Simulation summary

| crystal | system | theory | remark | shortest Si–Ni bond length [Å] | maximum Si–Ni bond length [Å] | interatomic distance between bonded Si atoms [Å] | substrate–adsorbate bond distance d(Si–C) [Å] |
|---|---|---|---|---|---|---|---|
| clean NiSi(010) surface (indexed in Pnma with b as the shortest axis) | surface Si atom (bonded to 4 Ni and Si, and to C of the adsorbate; level with the adsorbate-free surface's top heavy atom) beside intact adsorbed Mo(CO)6, areal coverage of 0.89 per square nanometer | r2SCAN+rVV10 | the thin slab distorts; the surface is metastable, as it has a lower form; at best metastable, as a reacted form is lower; a bond of the surface opens | 2.25 | 2.41 | 2.49 | 1.83 |